crystal, symmetry, system, theory, remark, result
Si, Fd-3m, "interstitial Ta at the perfect screw dislocation, Burgers vector 1/2⟨110⟩, line along ⟨110⟩, core structure: glide set, reconstructed with a double period, one defect per 15.4 Å of line", r²SCAN, this method missed its lab check, binding energy to the dislocation (positive = attractive) at a Fermi level 0.21 eV above the VBM 1.19 eV; binding energy to the dislocation (positive = attractive) at a Fermi level 0.57 eV above the VBM 1.38 eV
cubic carborundum, "F-43m, cubic", "Ti_Si substitutional defect at a 90° Shockley partial with Si core, Burgers vector 1/6⟨112⟩, line along ⟨110⟩, glide plane (111), core structure: glide set, with the double-period reconstruction, one defect per 12.3 Å of line", HSE06 on r2SCAN geometries, the same calculation in r2SCAN missed its lab check in Si, "defect–dislocation binding energy for q = 0, positive for attraction 0.82 eV"